| formula | case | method | remark | Hf 4f binding energy relative to gas-phase HfF₄ (solid referenced to the Fermi level, gas to the vacuum level) [eV] |
|---|---|---|---|---|
| monoclinic HfO₂(010) sandwiched between TiN(001) electrodes | Hf atom (bonded to 4 O at 2.02 to 2.30 Å, 1 C at 2.06 Å and 1 N at 2.19 Å; bonded to the added C; 2.3 Å into the monoclinic HfO2(010) from the electrode's outer plane) at C on O's site (2.2 Å into the monoclinic HfO2(010) from the electrode's outer plane) in a stack | PBEsol ΔSCF on r²SCAN geometries | atoms' shifts narrowly missed their lab check; one small model of the interface; the stack has a lower, rebuilt form; includes a wider rearrangement of the stack; the oxide's binding energies are probably too high | -9.46 |